{"compound": "alpha-cristobalite SiO2 (101) surface carrying 4.9 × 10¹⁴ single silanols/cm²", "system": "band of the bend of OH bonded to Hf and Si (one mode per cell) at the reacting site before the step O-HfCl3* + MeOH → O-HfCl2(OMe)* + HCl (earlier: HfCl4 binds at O-H and loses Cl as HCl), supercell cross-section 1.6 nm²", "method": "rev-vdW-DF2", "remark": "such values missed their lab check in r2SCAN+rVV10", "harmonic wavenumber [cm-1]": 1118}